Computed values

r²SCAN molecular dynamics run on uncovered Pt(111) substrate, one impact of a neutral 6.8 eV Xe atom, incident at 45° from the normal, on a line that passes 0.94 Å from Pt at the top and 1.90 Å from Pt at the top, slab at 0 K (remark: not checked against measurements; one trajectory, not a mean) finished: kinetic energy retained by the reflected xenon = 4.12 eV, fraction of incident energy retained by the reflected Xe = 60.6 %, polar emission angle of reflected xenon, measured from the target normal = 57 °, deflection angle of the reflected Xe from its incoming direction = 78 °